Computed values

harmonic transition-state theory on optB88-vdW//rev-vdW-DF2 predicts that the reaction Rh(CH2CHCHCH2)(Cp)* + H* → Rh(CH2CHCHCH2)* + CpH* on Rh(111) precovered with 12.7 H per nm² (surface cell area 1.57 nm²) (remark: the same calculation in rev-vdW-DF2 missed its lab check on clean surfaces' barriers; an adsorbate's ring lies on the surface, and has nearly left its metal; an adsorbed state may be short-lived; the barrier may be too low, as DFT didn't follow the whole path; may be too fast, as any rise to the separated fragments isn't counted) has a log10 of the forward rate constant in s⁻¹ (200 °C, per site at unit coverages) of 5.4, a log10 of the forward rate constant in s⁻¹ (300 °C, per site at unit coverages) of 6.8 and a log10 of the forward rate constant in s⁻¹ (400 °C, per site at unit coverages) of 7.8.
harmonic transition-state theory on r²SCAN+rVV10//rev-vdW-DF2 predicts that the reaction Al(N(CH3)2)3* → Al(N(CH3)2)2* + N(CH3)2* on Al-terminated θ-CuAl2(001) precovered with 2.2 hfac per nm² (1.83 nm² cell, hfac: hexafluoroacetylacetonate) (remark: the same calculation in rev-vdW-DF2 missed its lab check on clean surfaces' barriers; the surface itself rearranges; the layer rearranges into a higher form than its reference, and a lower one may exist; the layer has a lower arrangement that the search missed; the search may have missed a lower arrangement of the layer; may be too fast, as any rise to the separated fragments isn't counted) has a log10 of the forward rate constant in s⁻¹ (200 °C) of -5.7, a log10 of the forward rate constant in s⁻¹ (300 °C) of -2.5 and a log10 of the forward rate constant in s⁻¹ (400 °C) of -0.3.
harmonic transition-state theory on rev-vdW-DF2 gives Mo(C6H6)2* → Mo(cyclo[CCHCHCHCHCH])(C6H6)* + H* on CO-precovered Mo(321) (6.6 CO/nm²) (surface cell area 1.67 nm²) (remark: this method missed its lab check on clean surfaces' barriers; a bond is so stretched that an adsorbate may be little more than its pieces; may be too fast, as any rise to the separated fragments isn't counted) a log10 of the forward rate constant in s⁻¹ (200 °C) of 6.7, a log10 of the forward rate constant in s⁻¹ (300 °C) of 7.9 and a log10 of the forward rate constant in s⁻¹ (400 °C) of 8.8.
harmonic transition-state theory on RPBE//rev-vdW-DF2 predicts that SiHF3(a) → SiHF2(a) + F(a) on Ti5Si3(0001)-Si/Ti (remark: the program warned about an electronic state; the barrier may be too low, as DFT didn't follow the whole path; it probably has a faster way to split) has a log10 of the forward rate constant in s⁻¹ (200 °C) of 11.1, a log10 of the forward rate constant in s⁻¹ (300 °C) of 11.4, a log10 of the forward rate constant in s⁻¹ (400 °C) of 11.7, a log10 of the backward rate constant in s⁻¹ (300 °C, per site at unit coverages) of 2.6 and a log10 of the reaction probability per collision from the gas (300 °C) of 0.0.
harmonic transition-state theory on optB88-vdW//rev-vdW-DF2 gives AlH(CH3)2* → Al(CH3)2* + H* on Al/Ni-terminated NiAl(110) with 1.2 iPr-dad per nm² (1.64 nm² cell, iPr-dad: 1,4-diisopropyl-1,4-diazabutadiene) (remark: the same calculation in rev-vdW-DF2 missed its lab check on clean surfaces' barriers) a log10 of the forward rate constant in s⁻¹ (200 °C) of 12.1, a log10 of the forward rate constant in s⁻¹ (300 °C) of 12.3, a log10 of the forward rate constant in s⁻¹ (400 °C) of 12.4, a log10 of the backward rate constant in s⁻¹ (300 °C, per site at unit coverages) of 11.4 and a log10 of the reaction probability per collision from the gas (300 °C, if the layer doesn't block it) of 0.0.
harmonic transition-state theory on rev-vdW-DF2 predicts that the reaction Co(iPr-dad)2* → Co(iPr-dad)* + iPr-dad* on Co/Si-terminated CoSi(100) precovered with 20.5 Co per nm² (1.56 nm² cell, iPr-dad: 1,4-diisopropyl-1,4-diazabutadiene) (remark: this method missed its lab check on clean surfaces' barriers; the barrier may be far too high, as the path may not begin at the reactant's lowest pose; the surface itself rearranges; DFT didn't follow the whole path; may be too fast, as any rise to the separated fragments isn't counted) has a log10 of the forward rate constant in s⁻¹ (200 °C) of -20.2, a log10 of the forward rate constant in s⁻¹ (300 °C) of -14.5, a log10 of the forward rate constant in s⁻¹ (400 °C) of -10.4 and a log10 of the reaction probability per collision from the gas (300 °C) of 0.0.
harmonic transition-state theory on RPBE//rev-vdW-DF2 predicts that the reaction MoCl4* + Si* → MoCl3* + SiCl* on Si-terminated tetragonal MoSi2(112) precovered with 16.9 Si per nm² (1.24 nm² cell) (remark: the surface itself rearranges; the layer rearranges into a lower form than its reference; the layer has a lower arrangement that the search missed; may be too fast, as any rise to the separated fragments isn't counted) has a log10 of the forward rate constant in s⁻¹ (200 °C, per site at unit coverages) of 11.0, a log10 of the forward rate constant in s⁻¹ (300 °C, per site at unit coverages) of 11.4 and a log10 of the forward rate constant in s⁻¹ (400 °C, per site at unit coverages) of 11.7.
harmonic transition-state theory on r²SCAN+rVV10//rev-vdW-DF2 predicts that the reaction Ir(hfac)(CO)2* + O* → Ir(CO)2* + CF3C(O)2CHC(CF3)O* on Ir(100) (hfac: hexafluoroacetylacetonate) (remark: the same calculation in rev-vdW-DF2 missed its lab check on barriers; only an estimate, as no saddle converged) has a log10 of the forward rate constant in s⁻¹ (200 °C, per site at unit coverages) of -3.4, a log10 of the forward rate constant in s⁻¹ (300 °C, per site at unit coverages) of -0.6, a log10 of the forward rate constant in s⁻¹ (400 °C, per site at unit coverages) of 1.4 and a log10 of the backward rate constant in s⁻¹ (300 °C, per site at unit coverages) of -1.9.